Calculated properties

Compound, Symmetry, System, Method, Decohesion stress at 1.05 Å opening without atomic relaxation [GPa], Decohesion stress at 1.4 Å opening without atomic relaxation [GPa], Decohesion stress at 1.9 Å opening without atomic relaxation [GPa], Decohesion stress at 2.6 Å opening without atomic relaxation [GPa], Decohesion stress at 3.6 Å opening without atomic relaxation [GPa]
silicon carbide (SiC), F-43m, "mode I cleavage on (111), cut between atomic planes 1.89 Å apart, with Si outermost on one side and C on the other", r²SCAN, 45.0, 24.1, 8.65, 2.53, 0.50